ωB97M-V//ωB97X-D3(BJ) gives gaseous ZrF4(SMe2) (name: (dimethyl sulfide)tetrafluorozirconium) a ΔE for relaxation of the cation from the neutral geometry to a weakly bound fragment complex of -1.16 eV.